Calculated properties

Ru(CH2C(CH)CH2)(CO)3* → Ru(CO)3* + CH2C(CH)CH2* on Ru(10-15) | rev-vdW-DF2 (remark: this method puts whole depositions too far uphill) | reaction energy (each species adsorbed separately): -0.48 eV
hexagonal close-packed Pb, (10-10) top surface, current along [-12-10], single crystal with fully diffuse surfaces | r²SCAN + a Boltzmann size-effect model (remark: the phonons aren't converged; the lattice has imaginary phonons at 295 K in one or more functionals) | thin-film resistivity at 295 K (5 nm thick): 38.4 μΩ cm | thin-film resistivity at 295 K (10 nm thick): 32.6 μΩ cm | thin-film resistivity at 295 K (20 nm thick): 29.9 μΩ cm
Rh (111), bare, H2 adsorbed, 0.99 nm² cell | transition-state theory on r²SCAN+rVV10 (remark: r2SCAN+rVV10's magnetism here may be an artefact; the adsorbed molecule has a nearly broken bond) | Arrhenius activation energy of molecular desorption (250 °C): 0.60 eV | log10 of the prefactor of molecular desorption in s⁻¹ (250 °C): 14.1 | log10 of the rate constant of molecular desorption in s⁻¹ (150 °C): 7.0 | log10 of the rate constant of molecular desorption in s⁻¹ (250 °C): 8.4 | log10 of the rate constant of molecular desorption in s⁻¹ (350 °C): 9.3 | log10 of the rate constant of molecular desorption in s⁻¹ (450 °C): 9.9
amorphous InGaZnO4 (cooled at 3 K/ps), O atom (bonded to 2 In and 2 Zn; 2.75 Å from the defect) at an O vacancy holding one H (charge +1; as H on metal; the missing O was bonded to 3 In; nearest metals In at 1.9 Å, In at 2.2 Å, In at 2.3 Å, Ga at 2.9 Å and Ga at 3.5 Å) | HSE06 on r²SCAN geometries (remark: such values missed their lab check; a learned potential made the glass) | quadrupole coupling C_Q of ¹⁷O: 4.06 MHz
tetragonal Hf0.5Zr0.5O2 in P42/nmc with La at 6.25% and Sc at 6.25% of the cation sites and O vacancies at 3.12% of the O sites for charge neutrality, stress-free, one quasi-random Hf14Zr14La2Sc2O62 cell | r²SCAN (remark: the same calculation in r2SCAN+rVV10 missed its lab check; the tetragonal cell is distorted, and is tetragonal only on average) | mean static permittivity (at fixed strain): 33.7 | lowest principal static permittivity (at fixed strain): 23.1 | middle principal static permittivity (at fixed strain): 35.3 | highest principal static permittivity (at fixed strain): 42.6
AlF(OH)⁺ formation via neutral loss of OH from AlF(OH)2⁺ in the gas phase | ωB97M-V//ωB97X-D3(BJ) (remark: not checked against measurements) | dissociation energy at 0 K: 1.95 eV
decomposition of surface-bound CHCH2CHC to surface-bound CCH2CHC and hydrogen adatom on Ir(211) | r²SCAN+rVV10//rev-vdW-DF2 (remark: not checked against measurements) | reaction energy (each species adsorbed separately): -0.82 eV
HfO2:Zr in the polar orthorhombic phase at 25% cation substitution, the dopants filling adjacent (010) cation planes in turn, stress-free, Hf24Zr8O64 cell, uniform polarization reversal with the polar and spacer layers swapping roles | LDA (remark: not checked against measurements) | energy of the reversed state relative to the start, with the dopants left in place: 0.0 meV per formula unit | spontaneous polarization (half the charge switched along c): 56.8 μC/cm²
adsorbed Al(CH2CHCH2)Cl2 on Al/Rh-terminated RhAl(110) | detailed balance with unit sticking on optB88-vdW//rev-vdW-DF2 (remark: the same calculation in rev-vdW-DF2 missed its lab check on binding energies) | log10 of the desorption rate constant in s⁻¹ (200 °C): -6.7 | log10 of the desorption rate constant in s⁻¹ (300 °C): -2.3 | log10 of the desorption rate constant in s⁻¹ (400 °C): 0.9
the aqueous cleavage of the Si-N bond of SiF3-NHSiH3 (a cluster model of silicon nitride) by HF2⁻, 3 further explicit waters, etchant at 1 mol/L, associative path | ωB97M-V/C-PCM//B3LYP-D4 (remark: this method missed its lab check) | Gibbs energy of the product complex relative to the separated reactants (25 °C): -78.6 kJ/mol
amorphous HfO2 surface with an F coverage of 6.7 nm⁻², reaction Hf* + 4 F* + 2 CH4(g) → Hf vacancy + HfF2(CH3)2(g) + 2 HF(g) at a top Hf atom (originally bonded to 5 F and 1 O), 1.19 nm² cell | HSE06-D3(BJ)//r²SCAN+rVV10 (remark: r2SCAN+rVV10 missed its lab check on which materials etch; one patch of a glass that a learned potential made; the surface is metastable, as it has a lower form) | overall reaction energy per atom removed: 8.43 eV
the gas-phase dissociation Hguan⁺ → (CH3)2NC(NH)NCH(CH3)2⁺ (rearranged) + iPr, parent molecule: N,N'-diisopropyl-N'',N''-dimethylguanidine | ωB97M-V//ωB97X-D3(BJ) (remark: not checked against measurements) | dissociation energy at 0 K: 1.62 eV
GaN (P63mc), sodium interstitial at the I1 intrinsic stacking fault on the (0001) plane, charge +1 | HSE06 on r²SCAN geometries (remark: not checked against measurements) | segregation energy (on the lowest site in the fault, negative if bound, from the side of the polar fault on which the guest's energy is lower): 0.934 eV | segregation energy (on the lowest site near the fault, negative if bound, from the side of the polar fault on which the guest's energy is lower): 0.002 eV
hydrogenated amorphous silicon carbonitride (SiCN:H) with 39% H (modelled as Si36N22C28H54), reaction Si-CH3 + HF → Si-F + CH4 of one molecule with one Si-CH3 bond, at one 1.85 Å bond picked for a low product, with the attacked Si bonded to 2 N and 2 C, and the leaving C to 3 H and 1 Si at angles of 108°, 110° and 114° to the bond | r²SCAN+rVV10 (remark: barely checked against measurements; the glass is a bond-switching model; probably about 0.2 eV too low, to judge by coupled cluster on molecules; the highest of 2 saddles) | transition-state energy (relative to the free gas and the empty glass): 1.69 eV | activation barrier (from the molecule's lowest state beside the bond): 1.82 eV
(benzene)(1,3-cyclohexadiene)ruthenium adsorbed on bare Cu(111), coverage 1.14 per nm², intact | r²SCAN+rVV10 | net Bader charge on the adsorbate: 0.05 e | work function change on adsorption: -0.93 eV
reaction MoCp2* → Mo(cyclo[CCHCHCHCH])(Cp)* + H* on Mo(321) | harmonic transition-state theory on RPBE//rev-vdW-DF2 | log10 of the forward rate constant in s⁻¹ (200 °C): 9.3 | log10 of the forward rate constant in s⁻¹ (300 °C): 10.1 | log10 of the forward rate constant in s⁻¹ (400 °C): 10.6 | log10 of the backward rate constant in s⁻¹ (300 °C, per site at unit coverages): 0.4
h-BN-like AlN with 8.33% Gd substitution on the cation sublattice, layers constrained to be planar, clamped to the wurtzite phase's (0001) plane at -1% biaxial strain, one quasi-random Al44Gd4N48 cell | HSE06 on r²SCAN+rVV10 geometries (remark: not checked against measurements; 4f levels left out) | highest filled level relative to the wurtzite film's (aligned at the anions): 1.10 eV | lowest empty level relative to the wurtzite film's (aligned at the anions): -0.13 eV
an extra Ru atom in porous organosilicate glass (SiCOH) with two methyl groups to three Si, Fermi level at mid-gap | r²SCAN (remark: not checked against measurements; the glass is a bond-switching model) | most stable charge state: 0.00 e
the second transition state in the aqueous cleavage of the Sb-O bond of Sb(OH)2-OSb(OH)2 (a cluster model of the native oxide of a III-V compound of Sb) by HCl, 3 further explicit waters, etchant at 1 mol/L, its parts already together, associative path; at this point: H transfer | B3LYP-D4/C-PCM | Sb-O distance (bond to the leaving group): 2.142 Å | magnitude of the imaginary frequency: 581 cm-1
amorphous 1:1:4 indium-gallium-zinc oxide, Zn atom (bonded to 4 O; 3.37 Å from the defect) at interstitial H (charge -1; as H on metal; nearest metals Zn at 1.6 Å, Zn at 2.0 Å, Zn at 2.5 Å, Zn at 2.7 Å and Zn at 3.1 Å) | r²SCAN (remark: such values missed their lab check; a learned potential made the glass; usually not the lowest form at this charge) | quadrupole coupling C_Q of ⁶⁷Zn: 12.4 MHz | field-gradient asymmetry η: 0.63
wurtzite-type GaN with boron substituted on 8.33% of the cation sites, (0001) film at 0% biaxial strain, one quasi-random Ga44B4N48 cell, single domain | GGA-PBEsol (remark: not checked against measurements) | elastic constant C11: 364 GPa | elastic constant C12: 132 GPa | elastic constant C13: 97 GPa | elastic constant C33: 397 GPa | elastic constant C44: 98 GPa
cubic BAs (F-43m), carbon-on-arsenic substitution, charge -1, no free-carrier scattering, 1e20 defects/cm³ | r²SCAN + T-matrix and Boltzmann transport (remark: this method missed its lab check on dopants that give free carriers) | mean phonon-defect scattering rate from the mass change alone (1.5 THz): 0.15 ns⁻¹ | mean phonon-defect scattering rate from the mass change alone (2 THz): 0.45 ns⁻¹ | mean phonon-defect scattering rate from the mass change alone (3 THz): 2.1 ns⁻¹ | mean phonon-defect scattering rate from the mass change alone (4 THz): 6.9 ns⁻¹ | mean phonon-defect scattering rate from the mass change alone (6 THz): 38 ns⁻¹ | mean phonon-defect scattering rate from the mass change alone (8 THz): 62 ns⁻¹
Si–O bond cleavage in Si(OH)3-OSiH3 (a cluster model of SiO2) by OH⁻ in aqueous solution, 1 further explicit water, etchant at 1 mol/L, associative path | ωB97M-V/SMD//B3LYP-D4 (remark: this method missed its lab check; with so few waters the separated reactants lie too high, so the etchant seems too reactive) | gas-phase electronic part of the Gibbs energy barrier at 25 °C: 10.3 kJ/mol | continuum solvation part of the Gibbs energy barrier at 25 °C: 35.9 kJ/mol | zero-point part of the Gibbs energy barrier at 25 °C: -2.4 kJ/mol | thermal enthalpy part of the Gibbs energy barrier at 25 °C: -3.2 kJ/mol | entropic (-TΔS) part of the Gibbs energy barrier at 25 °C: 7.9 kJ/mol
L12 Al3Sc(111) / 4 atomic planes of bcc W(110) / L12 Al3Sc(111) junction, listed from the bottom up, matched at 3:12:3 surface cells, strained by up to 2.6%, close-packed rows parallel, the two leads aligned | r²SCAN + Landauer transport (remark: this method missed its lab check on sharp joins of pure metals; an idealized interface) | specific resistance: 4.24 fΩ m² | mean electron reflection probability: 70.0 % | Landauer conductance per area: 0.1654 ×10¹⁵ S/m²
bilayer of α-In2Se3-type Ga2Se3 (fourfold side down) in AbBcA CbBaC stacking, sites lettered from the bottom, anions in capitals | r²SCAN+rVV10 (remark: not checked against measurements) | valence band maximum relative to the vacuum above (at 0.32 of the way from Γ to M): -6.367 eV | share of the valence band maximum on layer 1 from the bottom: 0.00 % | share of the valence band maximum on layer 2 from the bottom: 100 % | conduction band minimum relative to the vacuum above (at M): -6.146 eV | share of the conduction band minimum on layer 1 from the bottom: 98 % | share of the conduction band minimum on layer 2 from the bottom: 2 %
layer-ordered Ge-doped m-ZrO2 (P21/c, 12.5% of cations, consecutive cation planes filled in turn normal to the polar phase's a direction), stress-free, Zr28Ge4O64 cell | LDA | mean static permittivity (at fixed strain): 19.8 | lowest principal static permittivity (at fixed strain): 16.3 | middle principal static permittivity (at fixed strain): 20.5 | highest principal static permittivity (at fixed strain): 22.6
C2H2* → CHC* + H* on the Si-terminated C54-TiSi2(111) surface | optB88-vdW//rev-vdW-DF2 (remark: the same calculation in rev-vdW-DF2 missed its lab check) | activation barrier from the adsorbed reactant: 1.75 eV | energy of the transition state relative to the gas-phase reactant: -0.68 eV
amorphous Al2O3 with 7.2 OH per nm², reaction Mo(cht)(CO)3 → Mo(cht)(CO)2* + CO (Mo(cht)(CO)3 = tricarbonyl(cycloheptatriene)molybdenum) at a full inhibitor layer of bis(dimethylamino)dimethylsilane (bound by SiMe2(NMe2)2 + H* → SiC4H12N* + C2H7N; 1.8 per nm²), less one molecule per cell,, 1.11 nm² cell, gas at 10 Pa | transition-state theory on ωB97M-V//r²SCAN+rVV10 (remark: not checked against measurements; one patch of a glass that a learned potential made; the slab has a lower form; with estimated vibrations) | log10 of the net rate per site in s⁻¹, ignoring competing reactions (150 °C): -7.4 | log10 of the net rate per site in s⁻¹, ignoring competing reactions (250 °C): -6.4 | log10 of the net rate per site in s⁻¹, ignoring competing reactions (350 °C): -5.7
surface reaction SiCl2N(C(CH3)(NCH3))(CH3)(ads) → Me-amd(ads) + SiCl2(ads) on CoSi(100) (Co/Si termination), Me-amd: N,N'-dimethylacetamidinate | r²SCAN+rVV10//rev-vdW-DF2 (remark: the same calculation in rev-vdW-DF2 missed its lab check; the slab's lower magnetic state isn't used) | activation barrier from the adsorbed reactant: 0.64 eV
Si2N2O (Cmc21), nitrogen vacancy, charge +2, spin 1/2, about C1 symmetry, nucleus: N with 3 Si at 1.68 to 1.75 Å, 3.21 Å from the atom with the most spin | HSE06 (remark: this charge is never the stable one) | isotropic ¹⁴N hyperfine coupling a: 10.9 MHz | axial ¹⁴N hyperfine coupling b (A∥ = a + 2b): 5.01 MHz | quadrupole coupling eQVzz/h of ¹⁴N: -1.76 MHz | field-gradient asymmetry η: 0.32 | net spin on the atom (in its Voronoi cell): 0.090 electrons | net s spin on the atom (in its PAW sphere): 0.005 electrons
Y-substituted Ga0.75Sc0.25N in the rocksalt structure (Y cation-site fraction 12.5%), stress-free, one quasi-random Ga30Sc12Y6N48 cell | r²SCAN+rVV10 (remark: this method missed its lab check) | energy relative to the wurtzite phase: 349.0 meV per formula unit
amorphous SiO2 film surface with an areal OH density of 4.1/nm², tetraisopropoxohafnium adsorbed on a full inhibitor layer of (dimethylamino)trimethylsilane (bound by SiMe3(NMe2) + H* → SiC3H9* + C2H7N; 2.8 per nm²), 1.45 nm² cell, gas at 10 Pa | transition-state theory on optB88-vdW//r²SCAN+rVV10 (remark: not checked against measurements; one patch of a glass that a learned potential made; the slab has a lower form; with estimated vibrations) | log10 of the equilibrium fractional coverage by the intact molecule, ignoring reactions (250 °C): -5.5